With PBE0-D3(BJ), we obtain for the gas-phase reaction AlH2(Me-amd) → AlH(CH3NC(CH2)NCH3) + H2 (Me-amd: N,N'-dimethylacetamidinate) (remark: the same calculation in ωB97M-V missed its lab check on main-group barriers) an activation enthalpy at 298 K (one step) of 201.0 kJ/mol and an activation entropy at 298 K and 1 bar (one step) of -42 J/(mol K).
Calculations on the gas-phase silylation Ru(CH3)Cp(CO)2 + SiH4 → Ru(SiH3)Cp(CO)2 + CH4 with PW6B95-D3(BJ)//ωB97X-D3(BJ) (remark: not checked against measurements; part of the path wasn't followed, so the barrier may be higher) yield an activation enthalpy at 298 K (from separated reactants, singlet path) of 149.3 kJ/mol.
Calculations on the gas-phase reaction TaF4(OiPr) → TaF4(OH) + propene with PBE0-D3(BJ) (remark: not checked against measurements) yield an activation enthalpy at 298 K (one step) of 181.8 kJ/mol and an activation entropy at 298 K and 1 bar (one step) of -9 J/(mol K).
With ωB97M-V//PBE0-D3(BJ), we obtain for the gas-phase reaction Ti(OtBu)4 + H2O → Ti(OH)(OtBu)3 + tBuOH (remark: not checked against measurements; the barrier from the reactants' complex may be much higher) an activation enthalpy at 298 K (one step, from separated reactants) of 21.6 kJ/mol, a Gibbs energy of activation at 298 K and 1 bar (one step, from separated reactants) of 74 kJ/mol, a Gibbs energy of activation at 500 K and 1 bar (one step, from separated reactants) of 110 kJ/mol and a Gibbs energy of activation at 700 K and 1 bar (one step, from separated reactants) of 144 kJ/mol.